DFT results

Formula & Space group & System & Method & Remark & Result \\
\hline
wurtzite gallium(III) nitride & - & nearest-neighbor H_i–S_N pair & r²SCAN & - & E(+2/0) - E_VBM 1.59 eV \\
cubic yttrium(III) oxide & Ia-3 & point defect Sn_Y, crystallographic site 8a located at 0, 0, 0 & HSE & - & E(+1/-1) - E_VBM 3.97 eV; E_CBM - E(+1/-1) 1.68 eV; E(-1/-2) - E_VBM 5.37 eV; E_CBM - E(-1/-2) 0.28 eV; E(-2/-3) - E_VBM 5.40 eV; E_CBM - E(-2/-3) 0.25 eV \\
BiGa2S4 & P4/nnc & As on S's site & HSE & - & E(+1/0) - E_VBM 0.70 eV; donor ionization energy (+1/0) 2.60 eV; acceptor ionization energy (0/-1) 0.86 eV; E_CBM - E(0/-1) 2.44 eV \\
CaB4O7 & Pmn21 & interstitial Ca & r2SCAN with HSE06 band edges & further charges may be stable & E(+2/+1) - E_VBM 5.96 eV; E_CBM - E(+2/+1) 2.63 eV; E(+1/0) - E_VBM 7.23 eV; donor ionization energy (+1/0) 1.36 eV \\